DFT results

Q: What does PBE+D3(BJ) give for the thallium indium telluride TlInTe5 [C2]?
A: The energy relative to the I-4 order with 100% unlike pairs is -0.828 meV/atom.